DFT results

HSE06 on r2SCAN+rVV10 geometries run on Ga-doped Pbcn Hf0.75Zr0.25O2 (6.25 cat.% Ga) with compensating O vacancies on 1.56% of O sites, stress-free, one quasi-random Hf23Zr7Ga2O63 cell (remark: not checked against measurements) finished: energy relative to the polar Pca21 phase = 10.3 meV per formula unit
LDA run on tetragonal (P42/nmc) Hf0.5Zr0.5O2 with S on 6.25% of the anion sites, stress-free, one quasi-random Hf16Zr16O60S4 cell (remark: the same calculation in r2SCAN+rVV10 missed its lab check; the tetragonal cell is distorted, and is tetragonal only on average) finished: energy relative to the polar Pca21 phase = 49.6 meV per formula unit
HSE06 on r2SCAN+rVV10 geometries run on antipolar orthorhombic (Pbca) ZrO2 with N on 3.12% of the anion sites and Cl on 3.12% of the anion sites, stress-free, Zr32O60N2Cl2 cell (remark: not checked against measurements) finished: energy relative to the polar Pca21 phase = -8.4 meV per formula unit
PBEsol run on non-polar orthorhombic (Pbcn) HfO2 with Sr on 3.12% of the cation sites, compensating vacancies on 1.56% of the O sites and uncompensated vacancies on 3.12% of the O sites, stress-free, one quasi-random Hf31SrO61 cell (remark: not checked against measurements; an electronic state is unsure) finished: energy relative to the polar Pca21 phase = 96.0 meV per formula unit
r2SCAN+rVV10 run on cation-anion co-doped ZrO2 (Ta on 6.25% of metal sites, N on 3.12% of anion sites) in the antipolar orthorhombic Pbca phase, stress-free, one quasi-random Zr30Ta2O62N2 cell (remark: not checked against measurements) finished: energy relative to the polar Pca21 phase = -11.4 meV per formula unit
r2SCAN run on carbon-substituted ZrO2 in the antipolar orthorhombic Pbca structure (1.56% of anion sites substituted, compensating vacancies on 1.56% of oxygen sites), stress-free, Zr32CO62 cell (remark: not checked against measurements) finished: energy relative to the polar Pca21 phase = -6.5 meV per formula unit
HSE06 on r2SCAN+rVV10 geometries run on C-substituted m-phase Hf0.5Zr0.5O2 (P21/c) with an anion-site C fraction of 1.56% and a compensating O-vacancy fraction of 1.56%, stress-free, one quasi-random Hf16Zr16CO62 cell (remark: not checked against measurements) finished: energy relative to the polar Pca21 phase = -77.1 meV per formula unit
HSE06 on r2SCAN+rVV10 geometries run on yttrium and tungsten co-doped tetragonal-phase Hf0.5Zr0.5O2 (P42/nmc), at 6.25% and 3.12% of cation sites, respectively, stress-free, one quasi-random Zr15Hf14Y2WO64 cell (remark: the same calculation in r2SCAN+rVV10 missed its lab check) finished: energy relative to the polar Pca21 phase = 27.9 meV per formula unit